Simulation summary

Within LDA, TiW2 (Fmmm) is found to have a calculated band-gap energy of 0.0 eV.
Within LDA, rhombohedral Ga2SeTe2 (R-3m) is found to have a DOS within ~0.2 eV of EF of 0.446 states/eV per atom.